DFT results

compound  space group  system  measured  method  remark  result
Ni3V2O8  Cmce  Pd substituting for Ni (site 1 of 2), 1 in 6  -  DFT-HSE06  -  largest single-site spin moment (m_max) 1.708 Bohr magnetons
monoclinic ZnRhY₆  C2/m, No. 12  neutral Rh vacancy, 32-atom cell  -  DFT-HSE06  -  DOS near EF (about ±0.4 eV) 0.989 states/eV per atom
(1 1 0)-oriented tetragonal AlAuTi surface  I4mm, No. 107  8.3 Å film  -  AM05  doubtful: it includes the strain energy of another functional's geometry  surface energy 1.8 J m-2
La3MnGa3Ge2  P-62m  (10-10) surface, 18.7 Å film  -  DFT-PBEsol  not the ground state  work function 2.8 eV
trigonal Sn₂PtSc₆  P31m, No. 157  Ga incorporated on the Sn sublattice, 1 in 12  -  PET-OMat-S (machine-learned potential)  -  energy of substitution 0.4 eV
cubic Ga₄P₃Bi  P4̄3m, No. 215  -  -  GW (G₀W₀@r2SCAN)  -  calculated band gap Eg 0.7 eV
(101̄0)-oriented hexagonal InAgSr surface  P6̄2m, No. 189  13.5 Å film  -  EV93  -  DOS near EF (about ±0.2 eV) 0.615 states/eV per atom
orthorhombic GaAl₅In₂Sb₂As₆  Fmm2, No. 42  -  -  DFT-r2SCAN  -  conduction-band effective mass 0.11 m0
rhombohedral AlRuBa₂O₆  R3̄m, No. 166  -  -  MS0  not the ground state  largest single-site spin moment (m_max) 1.945 Bohr magnetons
tetragonal Ti₄Eu₃BaO₁₀  I4/mmm, No. 139  -  -  MACE-MPA-0 (machine-learned potential)  -  formation energy from the elements -3.0 eV per atom
orthorhombic AlGa₅Mg₆  Immm, No. 71  neutral Mg vacancy (next to 2 Al, 6 Ga and 4 Mg), 36-atom cell  -  DFT-r2SCAN  -  DOS near EF (about ±0.4 eV) 0.333 states/eV per atom
tetragonal In₃Pd₄Hf  I4/mmm, No. 139  neutral Pd vacancy, 32-atom cell, from the pure elements  -  DFT-PBEsol  -  formation energy E_f 1.3 eV
rhombohedral TiNa₂TeO₆  R3, No. 146  -  -  rMS-RPBEl  doubtful: it includes the strain energy of another functional's geometry  formation energy from the elements -1.8 eV per atom
Ca4Bi2O  I4/mmm  neutral Ca vacancy (14-fold site), 35-atom cell  -  DFT-r2SCAN  doubtful: a label or description may not fit the structure that was computed  mean outward relaxation of the nearest neighbours around the defect 0.182 Å
Mg2TaN3  C2/m  Sn substituting for Ta, 1 in 6  -  DFT-r2SCAN  -  a 5.361 Å; unit-cell edge length b 9.274 Å; lattice parameter c 5.374 Å; average distance from the dopant site to its 6 nearest neighbors 2.183 Å; lattice volume change on a per-atom basis 0.922 %
(112̄0)-oriented rhombohedral ZrCaP₂ surface  R3m, No. 160  9.4 Å film  -  DFT-r2SCAN  -  ionization potential 4.0 eV
CuY₂Te  -  (010) slab, about 11 Å thick (on the ordered crystal's own axes)  -  vdW-DF  -  work function 3.9 eV
WCo3Ni4  I4/mmm  neutral H interstitial, 32-atom cell, from the pure elements  -  PET-OMat-S (machine-learned potential)  -  formation energy E_f 0.1 eV
tetragonal KHI₂  I4/mcm, No. 140  -  -  DFT-PBEsol  -  Debye temperature ΘD from the average sound velocity 129.9 K
tetragonal InRhIrZr  I4̄m2, No. 119  Cu incorporated on the Ir sublattice, 1 in 8  -  DFT-PBEsol  -  energy of substitution 1.3 eV
tetragonal molybdenum(VI) oxide  P4/nmm, No. 129  -  -  DFT-PBEsol  -  Hill-averaged shear modulus GH 76.72 GPa; Hill-averaged Young's modulus 190.0 GPa; elastic stiffness coefficient c11 291.9 GPa; elastic stiffness coefficient c12 158.4 GPa; elastic stiffness coefficient c13 63.96 GPa; elastic stiffness coefficient c33 111.8 GPa
tetragonal KSb₄F₁₃  I4̄, No. 82  neutral F vacancy (site 3 of 4), 36-atom cell  -  DFT-HSE06  -  mean outward relaxation of the nearest neighbours around the defect -0.271 Å; largest displacement of a host atom 0.275 Å
Mn2Pd6Sn  P-1  Mo substituting for Mn, 1 in 8  -  DFT-r2SCAN  doubtful: it includes the strain energy of another functional's geometry  energy of substitution 1.5 eV
monoclinic SnIrSe₄  C2/m, No. 12  atomically thin sheet, 4 layers  -  optB86b-vdW  -  calculated band gap Eg 0.0 eV
monoclinic Cu₂SrBa₃Si₄O₁₄  Cm, No. 8  -  -  DFT-r2SCAN  -  formation energy from the elements -2.8 eV per atom
(1 0 1)-oriented tetragonal Al₄AuPd surface  P4/mmm, No. 123  3.4 Å film  -  DFT (LDA)  doubtful  work function 4.4 eV
tetragonal InLa₂Si₂  P4/mbm, No. 127  -  -  optB86b-vdW  -  DOS near EF (about ±0.4 eV) 0.481 states/eV per atom
(1 0 0)-oriented tetragonal Zn₃Cd₂Se₅ surface  I4̄m2, No. 119  8.2 Å film  -  DFT-PBEsol  -  ionization potential 5.6 eV
wurtz-stannite copper zinc silicon sulfide  -  Nb incorporated on the Si sublattice, 1 in 4  undoped Cu2ZnSiS4 (orthorhombic, wurtzite-derived, Pmn21): band gap 3.25 eV  DFT-HSE06  -  calculated widest DOS gap near the Fermi level EF 1.389 eV; calculated occupied-unoccupied gap 1.389 eV; net spin magnetisation per cell 1 Bohr magnetons; largest single-site spin moment (m_max) 0.646 Bohr magnetons
InAl3As4  I212121  neutral As vacancy (next to 4 Al), 32-atom cell, from the pure elements  -  DFT-PBEsol  -  formation energy E_f 3.8 eV
orthorhombic W₄VGe₂Si₈  Fmm2, No. 42  neutral W vacancy (next to 1 Ge and 9 Si), 45-atom cell  -  WC  -  DOS near EF (about ±0.4 eV) 0.261 states/eV per atom
ReOF₂  -  neutral O vacancy in a sheet, 32-atom cell  -  HISS  -  calculated occupied-unoccupied gap 0.691 eV